r2SCAN predicts that trigonal Y2Zn3Zr (space group P-3m1, no. 164) has an Y 4d orbital occupancy per atom of 2.6, an EF-referenced center of mass of the occupied Y 4d partial DOS of -1.78 eV, a Zr 4d orbital occupancy per atom of 3.4, an EF-referenced center of mass of the occupied Zr 4d partial DOS of -1.43 eV, a Zn 3d orbital occupancy per atom of 9.9 and an EF-referenced center of mass of the occupied Zn 3d partial DOS of -7.20 eV.

r2SCAN gives triclinic CsGaO10P2U (space group P-1, no. 2) a U 6d orbital occupancy per atom of 1.7, a VBM-referenced center of mass of the occupied U 6d partial DOS of -3.27 eV, a U 5f orbital occupancy per atom of 2.6, a VBM-referenced center of mass of the occupied U 5f partial DOS of -1.51 eV, a P 3p orbital occupancy per atom of 1.0 and a VBM-referenced center of mass of the occupied P 3p partial DOS of -5.03 eV.

r2SCAN gives hexagonal AlInZn2Zr2 (space group P-6m2, no. 187) an In 5p orbital occupancy per atom of 2.9, an EF-referenced center of mass of the occupied In 5p partial DOS of -2.91 eV, an Al 3p orbital occupancy per atom of 2.8 and an EF-referenced center of mass of the occupied Al 3p partial DOS of -2.73 eV.

r2SCAN predicts that Ba3Zn2Ge2 (space group C2/m) has a Ba 5p orbital occupancy per atom of 6.0, an EF-referenced center of mass of the occupied Ba 5p partial DOS of -14.03 eV, a Zn 3d orbital occupancy per atom of 10, an EF-referenced center of mass of the occupied Zn 3d partial DOS of -7.45 eV, a Ge 4s orbital occupancy per atom of 1.7 and an EF-referenced center of mass of the occupied Ge 4s partial DOS of -7.87 eV.

r²SCAN+U gives orthorhombic La2O6Pu (space group Immm, no. 71) a La 5d orbital occupancy per atom of 1.1, a VBM-referenced center of mass of the occupied La 5d partial DOS of -2.63 eV, a La 4f orbital occupancy per atom of 0.2, a VBM-referenced center of mass of the occupied La 4f partial DOS of -1.44 eV, a Pu 6d orbital occupancy per atom of 1.4 and a VBM-referenced center of mass of the occupied Pu 6d partial DOS of -3.29 eV.

r2SCAN predicts that tetragonal AuIn4Zn (space group P4/mmm, no. 123) has an In 5p orbital occupancy per atom of 2.1 and an EF-referenced center of mass of the occupied In 5p partial DOS of -3.52 eV.

r2SCAN gives Ba3BN3 (space group P4/mmm) a Ba 5p orbital occupancy per atom of 5.9, a VBM-referenced center of mass of the occupied Ba 5p partial DOS of -12.82 eV, a B 2p orbital occupancy per atom of 1.5, a VBM-referenced center of mass of the occupied B 2p partial DOS of -3.92 eV, a N 2p orbital occupancy per atom of 4.5 and a VBM-referenced center of mass of the occupied N 2p partial DOS of -2.23 eV.

r2SCAN predicts that monoclinic GaRh2Zn6 (space group C2/m, no. 12) has a Rh 4d orbital occupancy per atom of 8.7, an EF-referenced center of mass of the occupied Rh 4d partial DOS of -2.60 eV, a Zn 3d orbital occupancy per atom of 10, an EF-referenced center of mass of the occupied Zn 3d partial DOS of -7.78 eV, a Ga 4s orbital occupancy per atom of 1.4 and an EF-referenced center of mass of the occupied Ga 4s partial DOS of -7.47 eV.

r²SCAN+rVV10 gives trigonal AcBaBr6Cs (space group P-31c, no. 163) a Cs 5p orbital occupancy per atom of 6.0, a VBM-referenced center of mass of the occupied Cs 5p partial DOS of -6.12 eV, a Ba 5p orbital occupancy per atom of 6.0, a VBM-referenced center of mass of the occupied Ba 5p partial DOS of -10.80 eV, an Ac 6d orbital occupancy per atom of 1.6 and an Ac 5f orbital occupancy per atom of 0.4.

r2SCAN predicts that Sc12RuAl3 (space group P4/mmm) has a Sc 3d orbital occupancy per atom of 1.9, an EF-referenced center of mass of the occupied Sc 3d partial DOS of -1.22 eV, a Ru 4d orbital occupancy per atom of 7.5, an EF-referenced center of mass of the occupied Ru 4d partial DOS of -1.95 eV, an Al 3p orbital occupancy per atom of 2.8 and an EF-referenced center of mass of the occupied Al 3p partial DOS of -1.86 eV.

r²SCAN+rVV10 predicts that orthorhombic KNbO7Se2 (space group Cmc21, no. 36) has a K 3p orbital occupancy per atom of 6.0, a VBM-referenced center of mass of the occupied K 3p partial DOS of -10.94 eV, a Nb 4d orbital occupancy per atom of 2.6, a VBM-referenced center of mass of the occupied Nb 4d partial DOS of -3.88 eV, a Se 4p orbital occupancy per atom of 2.1 and a VBM-referenced center of mass of the occupied Se 4p partial DOS of -4.61 eV.

r2SCAN predicts that orthorhombic Ga3PdV12 (space group Pmmm, no. 47) has a V 3d orbital occupancy per atom of 4.0, an EF-referenced center of mass of the occupied V 3d partial DOS of -1.54 eV, a Pd 4d orbital occupancy per atom of 9.0, an EF-referenced center of mass of the occupied Pd 4d partial DOS of -4.61 eV, a Ga 4s orbital occupancy per atom of 1.2 and an EF-referenced center of mass of the occupied Ga 4s partial DOS of -7.33 eV.

r2SCAN predicts that monoclinic Ga2IrSr8 (space group C2/m, no. 12) has an Ir 5d orbital occupancy per atom of 8.8, an EF-referenced center of mass of the occupied Ir 5d partial DOS of -1.63 eV, a Ga 4s orbital occupancy per atom of 1.7, an EF-referenced center of mass of the occupied Ga 4s partial DOS of -5.54 eV, a Ga 4p orbital occupancy per atom of 3.6 and an EF-referenced center of mass of the occupied Ga 4p partial DOS of -0.85 eV.

r²SCAN+rVV10 predicts that tetragonal AgAuBaSb2 (space group I-4m2, no. 119) has a Ba 5p orbital occupancy per atom of 6.0, an EF-referenced center of mass of the occupied Ba 5p partial DOS of -14.37 eV, an Ag 4d orbital occupancy per atom of 9.9, an EF-referenced center of mass of the occupied Ag 4d partial DOS of -5.43 eV, an Au 5d orbital occupancy per atom of 9.8 and an EF-referenced center of mass of the occupied Au 5d partial DOS of -5.08 eV.

r2SCAN gives Ca2Cu4GeSi3 (space group P-4m2) a Si 3p orbital occupancy per atom of 3.5 and an EF-referenced center of mass of the occupied Si 3p partial DOS of -3.04 eV.

r²SCAN+rVV10 predicts that trigonal Br2PPuTb (space group P3m1, no. 156) has a Tb 5d orbital occupancy per atom of 2.0, a Pu 6d orbital occupancy per atom of 2.1, a Pu 5f orbital occupancy per atom of 5.4, an EF-referenced center of mass of the occupied Pu 5f partial DOS of -0.96 eV, a P 3p orbital occupancy per atom of 3.7 and an EF-referenced center of mass of the occupied P 3p partial DOS of -2.95 eV.